Computed values

r2SCAN+rVV10 predicts that Cl-terminated Ge(100)-(2×1), one Cl per dimer atom, after substituting F for 6.3 Cl per nm² (1.28 nm² surface cell) has a number of broken back bonds in the cell of 0.
r2SCAN on HSE06 geometries gives a pair made of molybdenum on the indium site and interstitial oxygen (Mo_In–O_i) in bixbyite In2O3 [Ia-3] (charge 0, spin 1/2, on the In site with 6 O at a mean 2.19 Å, about C1 symmetry, nucleus: Mo with 7 O at 1.80 to 2.38 Å, part of the defect and with the most spin) (remark: transition-metal guests' couplings missed their lab check; the orbital term is left out, and may be large) an isotropic ⁹⁵Mo hyperfine coupling a of 86.0 MHz and an axial ⁹⁵Mo hyperfine coupling b (A∥ = a + 2b) of 31.5 MHz.
LAK on r2SCAN geometries gives a Zn atom (bonded to 5 O; 3.14 Å from the defect) at an O vacancy holding one H (charge +1; as H on metal; the missing O was bonded to 4 Zn; nearest metals Zn at 1.9 Å, Zn at 2.0 Å, Zn at 2.0 Å, Zn at 2.4 Å and Zn at 3.1 Å) in amorphous Ga-Zn oxide (Ga:Zn = 1:5) (remark: such values missed their lab check; a learned potential made the glass) a quadrupole coupling C_Q of ⁶⁷Zn of -17.8 MHz.
DD-PBE0 on HSE06 geometries gives a pair made of aluminum on the silicon site and magnesium on the silicon site (Al_Si–Mg_Si) in 4H-CSi (4H polytype, charge -1, spin 1, on the hexagonal site of Si and the quasi-cubic site of Si, about Cs symmetry, nucleus: C with 3 Si at 1.86 to 1.87 Å and 1 Mg at 2.15 Å, 3.55 Å from the atom with the most spin) an isotropic ¹³C hyperfine coupling a of 18.2 MHz, an axial ¹³C hyperfine coupling b (A∥ = a + 2b) of 22.3 MHz and a net spin on the atom (in its Voronoi cell) of 0.468 electrons.
r2SCAN + T-matrix and Boltzmann transport gives hydrogen on the arsenic site (H_As) in zinc-blende AsIn [F-43m] (charge q = 0, off-site relaxation of H, quasi-interstitial beside the vacant site) (remark: this method missed its lab check; the host's gap nearly or wholly closes in this functional) a threshold defect concentration (lowering the lattice thermal conductivity at 300 K by 10%) of 3.4e+18 cm⁻³ and a threshold defect concentration (lowering the lattice thermal conductivity at 300 K by 50%) of 5.6e+19 cm⁻³.
harmonic transition-state theory on rev-vdW-DF2 gives SiClI3* dissociation to SiI3* and Cl* on Mo/Si-terminated t-MoSi2(110) (remark: this method missed its lab check on barriers) a log10 of the forward rate constant in s⁻¹ (200 °C) of 7.0, a log10 of the forward rate constant in s⁻¹ (300 °C) of 7.9, a log10 of the forward rate constant in s⁻¹ (400 °C) of 8.6, a log10 of the backward rate constant in s⁻¹ (300 °C, per site at unit coverages) of 2.9 and a log10 of the reaction probability per collision from the gas (300 °C) of 0.0.
rev-vdW-DF2 predicts that an antiparallel bilayer of GaSe-type InS on SnSe2 in AbC AccA stacking (sites lettered from the bottom, anions in capitals, strained to a common lattice) (remark: not checked against measurements) has an electrostatic potential step (vacuum above minus below) of 17.7 mV, an interlayer shear mode of rigid layers of 14.4 cm-1 and an interlayer breathing mode of rigid layers of 27.0 cm-1.
r2SCAN+rVV10 predicts that the reaction Sn-O + HF → Sn-F + H-O of one molecule with one Sn-O bond in amorphous ZnSnO3 (at one 2.04 Å bond picked as typical, with the attacked Sn bonded to 6 O, and the leaving O to 2 Sn and 1 Zn at angles of 127° and 128° to the bond) (remark: a learned potential made the glass; other bonds change too; the molecule falls apart with no barrier; the attacked bond doesn't fully break; includes a lasting rearrangement of the glass) has a zero-point correction to the reaction energy (from the free gas and the empty glass) of 0.12 eV.